DFT results

Al1 Co2 Rh2 Ti2 Zn1 (Fmm2, orthorhombic)
functional: SevenNet-l3i5 (machine-learned potential)
modulus of rigidity (Hill average): 38.41 GPa
Hill Young's modulus E_H: 107.6 GPa
ω_max(Γ) of the simulation cell: 308.5 cm⁻¹
E_rel (reference: P-4m2 ordering, 100% unlike pairs): 62.28 meV per atom
ν_H: 0.401
longitudinal wave speed c_L in a polycrystal: 5.426 km s⁻¹